With r2SCAN, we obtain for wurtsalt ZnZrN2 [P3m1, trigonal] an ε∞ of 7.95, a min ω_opt(Γ) of 99 cm-1, a max. Gamma-point phonon frequency (incl. LO/TO splitting) of 734 cm-1 and a mean infrared-active phonon frequency of 231 cm-1.
Calculations on K3SmSb2O6 [P-3m1, trigonal] with r²SCANh yield an ε∞ of 3.31, a min ω_opt(Γ) of -32 cm-1 and a max. Gamma-point phonon frequency (incl. LO/TO splitting) of 809 cm-1.
With r2SCAN, we obtain for CaBi2Te4 [R-3m, rhombohedral] an ε∞ of 13.87.
Calculations on InSbTe3 [R3m, rhombohedral] with r2SCAN yield an ε∞ of 16.38.